## CuGe3 in R-3m, rhombohedral
DFT (r2SCAN) results
heat of formation: 0.04 eV atom⁻¹

## Ti2Ni3As4 in P21/m
r2SCAN+rVV10 results
heat of formation: -0.63 eV atom⁻¹